Calculated properties

Formula	Space group	Method	Hole conductivity effective mass (directional harmonic mean) [m₀]	50th-percentile optical transition energy [eV]
Ga3SbSe2Te4	Pm, no. 6	r2SCAN+D3(BJ)	0.374	2.873